First-principles data

Task: estimate the r²SCAN result for cleavage fracture on (11-20) planes in Si3N4 (P63/m) (β-Si3N4-type structure, a cut that shares one atomic plane's atoms between the two sides, with N outermost on both sides) (remark: this cut was chosen for its relaxed work, and a flat one may break fewer bonds; on a k-mesh that may miss the band edges).
Answer: calculated band gap at a rigid opening of 0.15 Å 4.90 eV, calculated band gap at a rigid opening of 0.3 Å 4.55 eV, calculated band gap at a rigid opening of 0.45 Å 3.88 eV, calculated band gap at a rigid opening of 0.6 Å 3.11 eV, calculated band gap at a rigid opening of 0.8 Å 2.13 eV and calculated band gap at a rigid opening of 1.05 Å 1.11 eV

Q: What does HSE06 on r2SCAN geometries give for Ge (Fd-3m) (in compression along [100], other stresses relaxed) (remark: on a coarse k-mesh that may miss the band edges)?
A: The band-gap energy at the highest point of the r2SCAN stress–strain curve is 0.00 eV.